Computed values

When Pb2HgSnTe2Se2 [P2/m] is calculated with PET-MAD-S 1.6 (machine-learned potential), the bulk modulus is 44 GPa.
When CaInAs [P4/nmm] is calculated with GGA-PBEsol, the bulk modulus is 40 GPa.
When Zr6In2N [Fm-3m] is calculated with GGA-PBEsol, the bulk modulus is 123 GPa.
When Au₂Ca₄Ge [#166] is calculated with GGA-PBEsol, the bulk modulus is 43 GPa.
When MnMgRb₂F₆ [#123] is calculated with r²SCAN (remark: not the ground state), the bulk modulus is 75 GPa.
When IrCoTi₂Ge₂ [#26] is calculated with PET-OMat-S (machine-learned potential), the bulk modulus is 171 GPa.
We ran GFN1-xTB (tight binding) on ordered Si₀.₅Ge₀.₁₂₅Sn₀.₃₇₅ [#156] and found that its bulk modulus is 66 GPa.
When Zr₄Mg₃ [#176] is calculated with EAM (force field), the bulk modulus is 94 GPa.
When Cd₆Te₅Se [#23] is calculated with MACE-MPA-0 (machine-learned potential), the bulk modulus is 42 GPa.
We ran vdW-DF2 on In₂Ag₂STe₂Se [#5] and found that its bulk modulus is 33 GPa.
We ran GGA-PBEsol on Al₅CuRu₄ [#123] and found that its bulk modulus is 196 GPa.
We ran SevenNet-l3i5+D3(BJ) (machine-learned potential) on Al₂In₅NP₆ [#8] and found that its bulk modulus is 70 GPa.